Calculated properties

According to HSE, extra H atom at an interstitial site near the amorphous Y2O3/amorphous SiO2 interface (depth of 3.7 Å in amorphous Y2O3 from interface 1, 1 O neighbor(s) in charge state +1, 3 Y neighbor(s) in charge state -1) (remark: one site in one model; shallow levels aren't counted; includes a wider rearrangement of the stack; its depth differs with its charge) has a stable charge state at the a-Y2O3 VBM of 1 e and a charge state of lowest formation energy at the conduction band minimum of amorphous Y2O3 of -1 e.